SrCa3Zn [Cm] was studied in r²SCAN, where its unit cell dimension a equals 13.59 Å, its length of lattice vector b equals 4.213 Å and its c-axis length equals 14.61 Å.
Within HSE, NaAg2TlSe2 [P-3m1] is found to have a unit cell dimension a of 4.528 Å, a c-axis length of 8.420 Å, a crystallographic density D<sub>x</sub> of 6.676 g cm⁻³, an average nearest-neighbor distance ⟨d<sub>NN</sub>⟩ of 2.856 Å and a minimum nearest-neighbour distance of 2.615 Å.
Within r²SCAN, Cu substituting for Rh in NbRh3 [Pm-3m] (4.17% Cu) is found to have a unit cell dimension a of 3.862 Å, a doped-site bond distance d<sub>avg</sub>, averaged over the 12 nearest neighbours of 2.726 Å and a relative variation of the volume per atom of -0.290 %.
Ag substituting for Au (Ag<sub>Au</sub>) in Au1 Co4 Ti1 [#216] (sublattice concentration 1/4) was studied in r²SCAN (remark: doubtful), where its unit cell dimension a equals 6.729 Å, its doped-site bond distance d<sub>avg</sub>, averaged over the 16 nearest neighbours equals 2.830 Å and its relative variation of the volume per atom equals 0.019 %.
Se substituting for Te (Se<sub>Te</sub>) in Hg1 K2 Te2 [#72] (sublattice concentration 1/12) was studied in HSE, where its unit cell dimension a equals 7.379 Å, its length of lattice vector b equals 14.18 Å, its c-axis length equals 7.422 Å, its doped-site bond distance d<sub>avg</sub>, averaged over the 2 nearest neighbours equals 2.723 Å and its relative variation of the volume per atom equals -1.280 %.
Within HSE, As substituting for Sc (As<sub>Sc</sub>) in thortveitite-type Sc<sub>2</sub>Ge<sub>2</sub>O<sub>7</sub> (sublattice concentration 1/6) is found to have a unit cell dimension a of 6.660 Å, a length of lattice vector b of 8.675 Å, a c-axis length of 4.895 Å, a doped-site bond distance d<sub>avg</sub>, averaged over the 6 nearest neighbours of 2.297 Å and a relative variation of the volume per atom of 0.975 %.
Within r²SCAN, Mn substituting for Cr in CrPt2Pd [P4/mmm] (1 in 8) is found to have a unit cell dimension a of 3.897 Å, a c-axis length of 3.885 Å, a doped-site bond distance d<sub>avg</sub>, averaged over the 12 nearest neighbours of 2.760 Å and a relative variation of the volume per atom of 0.132 %.
Ni1 Pt3 [#139] was studied in GGA-PBEsol, where its unit cell dimension a equals 3.827 Å, its c-axis length equals 7.641 Å, its crystallographic density D<sub>x</sub> equals 19.11 g cm⁻³, its average nearest-neighbor distance ⟨d<sub>NN</sub>⟩ equals 2.704 Å and its minimum nearest-neighbour distance equals 2.704 Å.